Simulation summary

formula; space group; method; formation energy [eV atom⁻¹]
Zn5Te4Se; I-4; HSEsol; -0.63
PdAuSi; P-62m; r²SCAN+rVV10; -0.25
Ge2SeS; P-6; HSE06; -0.22
Sr5MgAl2(BO3)6; R-3; r2SCAN; -3.02
Na6Ba3Zr26N39; P1; r2SCAN; -1.61
Na2CrGe8Te11; P1; r2SCAN; -0.20
KBaSnNbO6; F-43m; r2SCAN; -2.63
Pr3RhTe4; P32; r²SCAN+rVV10; -1.59
CeNiCu; Pnma; r2SCAN; -0.22
Ca4Ir7As6; Im-3m; r2SCAN; -0.74
CsCuTiSeS2; C2221; r²SCAN+rVV10; -1.27
Mg16Ge16Sb31N; P2; HSEsol; -0.10
NaInGeSe4; P1; r²SCAN+rVV10; -0.69
indium tungstate; P213; r2SCAN; -2.16
Sr7Ag7CuHg(AsO4)8; P1; r²SCANh; -1.70
Y3SiN4F; I4/mcm; r2SCAN; -2.10